First-principles data

r2SCAN meta-GGA predicts that Ca2CuRhN2 (Pmmm, orthorhombic) has a C44 of 33.6 GPa, a C55 of 43.2 GPa and a C66 of 30.7 GPa.

r2SCAN meta-GGA predicts that Ba3SrMg (C2/m, monoclinic) has a C11 of 18.4 GPa, a C12 of 5.4 GPa, a C13 of 7.5 GPa, a C22 of 18.7 GPa, a C23 of 7.7 GPa and a C33 of 15.5 GPa.

r2SCAN meta-GGA gives CaLaGe2 (Amm2, orthorhombic) a C44 of 34.3 GPa, a C55 of 31.0 GPa and a C66 of 57.6 GPa.

r2SCAN meta-GGA predicts that double perovskite Ca2InNbO6 has a C46 of -1.7 GPa.